Calculated properties

| compound | case | theory | remark | result |
|---|---|---|---|---|
| water attack that cleaves the Ta–N bond of the oxidized tantalum nitride surface model TaO(OH)2-NHTaO(OH)2 in an aqueous medium | 3 extra explicit H2O, pure water, hydrolysis reaction | ωB97M-V/C-PCM//B3LYP-D4 | this method missed its lab check; the metal has fewer neighbors than in many solids, so may react far more easily than its film; the metal may hold too few waters; ωB97M-V's barriers on metals are below measured ones; forms with a further bridge, which can be much lower, were left out | Gibbs free energy of activation ΔG‡ at 25 °C for the greatest climb from the reactants or any previously reached minimum 56.0 kJ mol⁻¹; base-10 logarithm of the per-bond Eyring rate (s⁻¹) in neat water at 25 °C 3.0 |
| α-cristobalite SiO2 (101) slab, NH2 coverage 4.9 nm⁻² | etch step (*O)3SiF + H2O(g) → (*O)2SiF(OH) + *OH (H2O breaking the Si-O back bond), simulation box with 1.63 nm² in-plane area | HSE06-D3(BJ)//r2SCAN+rVV10 | not checked against measurements; the surface is metastable, as it has a lower form | reactant adsorption energy (negative if bound) -0.50 eV; product energy minus the sum of the isolated reactant energies -0.12 eV |
| CH3CHOH adsorbed on Rh(111) precovered with 9.9 F per nm² | 1.01 nm² cell | optB88-vdW//rev-vdW-DF2 | the same calculation in rev-vdW-DF2 missed its lab check on clean surfaces; includes a transfer of charge that depends on the cell, and is probably overstated; it binds differently on the clean surface | ΔE_ads relative to the clean surface (positive = weaker adsorption) -1.35 eV |
| dissociation of adsorbed cyclo[CCCH2CH2CCCH2CH2] into cyclo[CCCH2CH2CCCH2CH]* and H* on Ir(100) | - | rev-vdW-DF2 | not checked against measurements | reaction energy at infinite separation of the adsorbed species -0.18 eV |
| amorphous In-Ga mixed oxide with a molar In-to-Ga ratio of 1:2 | O atom (bonded to 3 Ga at 1.88 to 1.99 Å), quenched sample no. 3, free of defects | HSE06 on r2SCAN geometries | such values missed their lab check; a learned potential made the glass | oxygen-17 quadrupolar coupling C_Q 5.68 MHz |
| F⁻-induced Si–O bond scission in the SiO2 model cluster Si(OH)2F-OSiH3 in water | no added explicit waters, c(etchant) = 1 mol dm⁻³, via an associative pathway | DLPNO-CCSD(T)/CBS//B3LYP-D4 plus ωB97M-V/SMD solvation | this method missed its lab check; the change with temperature is unreliable; with so few waters the barrier may be far off | log10(k_Eyring/s⁻¹) per bond at 80 °C with 1 mol/L etchant 2.8 |
| a-InGaZnO4 at a low density of 5.24 g/cm³ | O atom (bonded to 1 In, 1 Ga and 1 Zn; to 1 In, 1 Ga and 2 Zn without the defect; 2.75 Å from the defect) at an O vacancy with one H 3.1 Å away (charge -1; as H on metal; the missing O was bonded to 1 In, 2 Ga and 1 Zn; the metals nearest to the vacant site are Zn at 1.6 Å, In at 2.0 Å, Ga at 2.3 Å, In at 3.2 Å and Ga at 3.4 Å) | HSE06 on r2SCAN geometries | such values missed their lab check; a learned potential made the glass; it may ionize in a larger cell; metals trap two of the electrons, and in HSE06 such forms are almost never as stable as charge +1 | oxygen-17 quadrupolar coupling C_Q 5.38 MHz |
| bare Ta(110) surface | ordered monolayer of the alcohol C8H18O (R-OH → RO* + ½ H2, R = octyl) | optB88-vdW on rev-vdW-DF2 geometries | not checked against measurements; a small difference, which magnifies errors | differential reaction energy per molecule from 3.72 to 4.35 molecules/nm² (negative = favorable) -3.0 eV; differential reaction energy per molecule from 4.35 to 5.21 molecules/nm² (negative = favorable) -2.4 eV |